Simulation summary

When AuAsSe (Pca21) is calculated with r2SCAN + SOC, the r2SCAN band gap with spin-orbit coupling is 0.44 eV.
When InAg2F5 (Pnma) is calculated with r2SCAN + SOC, the r2SCAN band gap with spin-orbit coupling is 1.24 eV.
We ran r2SCAN + SOC on ZnCd2Te2Se (Cmc21) and found that its r2SCAN band gap with spin-orbit coupling is 1.16 eV.
When CsPbBr3 (P4/mbm) is calculated with r2SCAN + SOC, the r2SCAN band gap with spin-orbit coupling is 1.10 eV.
When Na2BiInTe4 (P2/m) is calculated with r2SCAN + SOC, the r2SCAN band gap with spin-orbit coupling is 0.29 eV.
When TiCu2S3 (Cc) is calculated with r2SCAN + SOC, the r2SCAN band gap with spin-orbit coupling is 0.66 eV.
We ran r2SCAN + SOC on BiK2IO6 (Fm-3m) and found that its r2SCAN band gap with spin-orbit coupling is 1.51 eV.
When CsNaZrSe3 (Cmcm) is calculated with r2SCAN + SOC, the r2SCAN band gap with spin-orbit coupling is 1.75 eV.
When C11H9F2N5OS (P-1) is calculated with r2SCAN + SOC, the r2SCAN band gap with spin-orbit coupling is 1.83 eV.
We ran r2SCAN + SOC on ZnPbRb2Cl6 (R-3) and found that its r2SCAN band gap with spin-orbit coupling is 2.95 eV.
When Li2Si2O5 (Pbcn) is calculated with r2SCAN + SOC, the r2SCAN band gap with spin-orbit coupling is 6.12 eV.
We ran r2SCAN + SOC on SiSe2 (P21/c) and found that its r2SCAN band gap with spin-orbit coupling is 2.66 eV. Experiment gives SiSe2 (phase not stated) a band gap of 2.4 eV.
When dehydroxylated pyrophyllite (Al2Si4O11) (P-1) is calculated with r2SCAN + SOC, the r2SCAN band gap with spin-orbit coupling is 4.96 eV.
We ran r2SCAN + SOC on Au2NaRb3As2 (Pm) and found that its r2SCAN band gap with spin-orbit coupling is 1.00 eV.
We ran r2SCAN + SOC on C18H12N6NiS4 (P-1) and found that its r2SCAN band gap with spin-orbit coupling is 1.19 eV.
We ran r2SCAN + SOC on KAl3S2O14H6 (R-3m) and found that its r2SCAN band gap with spin-orbit coupling is 6.52 eV.
When CaXe4F20As2 (P21) is calculated with r2SCAN + SOC, the r2SCAN band gap with spin-orbit coupling is 3.32 eV.
When TlPb2BrCl4 (C2/m) is calculated with r2SCAN + SOC, the r2SCAN band gap with spin-orbit coupling is 2.61 eV.
We ran r2SCAN + SOC on SnNaBr3 (Cmc21) and found that its r2SCAN band gap with spin-orbit coupling is 2.49 eV.
We ran r2SCAN + SOC on AuTeBr8 (P-1) and found that its r2SCAN band gap with spin-orbit coupling is 1.04 eV.
When BiTe2 (C2/m) is calculated with r2SCAN + SOC, the r2SCAN band gap with spin-orbit coupling is 0.00 eV.
We ran r2SCAN + SOC on InSrLiO3 (P21/m) and found that its r2SCAN band gap with spin-orbit coupling is 3.33 eV.
We ran r2SCAN + SOC on Sb5O7I (P-62c) and found that its r2SCAN band gap with spin-orbit coupling is 2.77 eV. Experiment gives Sb5O7I (2MC, P21/c) an optical gap of 3.3 eV (single crystal, 298 K, optical absorption edge).
We ran r2SCAN + SOC on Cs6MoP4 (P63mc) and found that its r2SCAN band gap with spin-orbit coupling is 0.69 eV.